With r²SCAN, we obtain for rutile germanium oxide a hole effective mass in the heaviest direction of 1.88 m₀, a valence-band DOS effective mass of 1.37 m₀, a splitting between the top two valence bands at the VBM of 0.82 eV and a smallest energy separation to the next band among states near the valence band maximum of 0.72 eV.
With r²SCAN, we obtain for 3C-aluminum nitride a hole effective mass in the heaviest direction of 1.38 m₀, a valence-band DOS effective mass of 8.53 m₀, a splitting between the top two valence bands at the VBM of 0.00 eV and a smallest energy separation to the next band among states near the valence band maximum of 0.00 eV.